DFT (r2SCAN) predicts that Mo on the Al site at the coincidence interface between RuAl(110) and Ta-terminated TaN(0001) in the WC structure (preferred site, area per solute 1.51 nm², surface cell ratio 6:10, relative rotation 24.7°, residual TaN strain 1.6% / -0.5%) (remark: an idealized interface, with no sites tried inside the TaN) has a smallest Mo-Ru spacing around the Mo solute of 2.56 Å, a smallest Mo-Al spacing around the Mo solute of 2.91 Å, a Bader charge on the Mo solute atom of 0.85 e and a V$_{Vor}$(Mo solute) of 13.7 Å³.